When P on S's site in SrAu2S2 [I41/amd] is calculated with r²SCAN+rVV10 with HSE06 band edges, the (+1/0) thermodynamic transition level above the valence band edge is 0.51 eV, the donor ionization energy (+1/0) is 1.92 eV, the acceptor ionization energy (0/-1) is 0.97 eV and the (0/-1) thermodynamic transition level below the conduction band edge is 1.45 eV.
When a F_O center in Ba2Y(CO3)2F3 [Pbcn] (site 8d at 0.09 0.48 0.89) is calculated with DFT-HSE06 (remark: further charges may be stable), the (+1/-1) thermodynamic transition level above the valence band edge is 4.05 eV and the (+1/-1) thermodynamic transition level below the conduction band edge is 3.31 eV.
When the (100) surface of orthorhombic MnNiGe [Pnma] (ending in Mn over Ni) is calculated with DFT-r2SCAN, the sphere-integrated magnetisation of the outermost manganese atoms is 3.62 μB.
When a configurationally random alloy of Al3.5Co0.5C3 [R-3m] is calculated with DFT-HSE06, the computed band-gap energy is 0.9 eV.
We ran DFT-r2SCAN on the HoCu4Cd(100) surface [F-43m] (half a layer of Cu termination above Ho) and found that its electron work function is 3.7 eV.
When the SnRuTe(100) surface [P21/c] (Te termination above Ru, from the bulk band edges) is calculated with DFT-HSE06, the CBM depth below vacuum is 4.5 eV.
We ran r²SCAN with HSE06 band edges on a V_Cu center in stannite CuZn2GaS4 (in the growth that favours it most) and found that its defect formation energy of the 0 charge state for EF at the valence band edge is 1.00 eV and its defect formation energy of the -1 charge state for EF at the valence band edge is 1.11 eV.
We ran DFT-HSE06 on a configurationally random alloy of Zn0.75Mg0.25GeP2 [I-42d] and found that its computed Eg (with SOC) is 1.96 eV, its computed minimum direct band gap is 2.07 eV and its computed Eg bowing factor is -0.03 eV.